Simulation summary

formula & symmetry & method & result \\
\hline
CdCoPuO$_6$ & P$\bar{3}$1c, trigonal & r²SCAN+U & zz component of the Cd electric-field-gradient tensor in its principal axis system -3.14 ×10²¹ V/m²; asymmetry parameter of the electric field gradient at Cd 0.00; zz component of the Co electric-field-gradient tensor in its principal axis system -2.12 ×10²¹ V/m²; asymmetry parameter of the electric field gradient at Co 0.00; magnitude of the Co quadrupole coupling constant 21.5 MHz; highest nuclear quadrupole resonance frequency of cobalt 4.61 MHz \\
ZrTi$_2$Co$_3$ & P4/mmm, tetragonal & r²SCAN & zz component of the Zr electric-field-gradient tensor in its principal axis system -3.19 ×10²¹ V/m²; asymmetry parameter of the electric field gradient at Zr 0.00; magnitude of the Zr quadrupole coupling constant 13.6 MHz; highest nuclear quadrupole resonance frequency of zirconium 4.07 MHz; zz component of the Ti electric-field-gradient tensor in its principal axis system 0.54 ×10²¹ V/m²; asymmetry parameter of the electric field gradient at Ti 0.00 \\
Na$_5$SrCl$_7$ & Cmcm, orthorhombic & r²SCAN & zz component of the Sr electric-field-gradient tensor in its principal axis system 4.16 ×10²¹ V/m²; asymmetry parameter of the electric field gradient at Sr 0.87; magnitude of the Sr quadrupole coupling constant 30.6 MHz; highest nuclear quadrupole resonance frequency of strontium 4.78 MHz \\
Sr$_2$CuO$_4$ & I4/mmm, tetragonal & r²SCAN & zz component of the Sr electric-field-gradient tensor in its principal axis system -0.81 ×10²¹ V/m²; asymmetry parameter of the electric field gradient at Sr 0.00; magnitude of the Sr quadrupole coupling constant 6.00 MHz; highest nuclear quadrupole resonance frequency of strontium 1.00 MHz; zz component of the Cu electric-field-gradient tensor in its principal axis system 2.95 ×10²¹ V/m²; asymmetry parameter of the electric field gradient at Cu 0.00 \\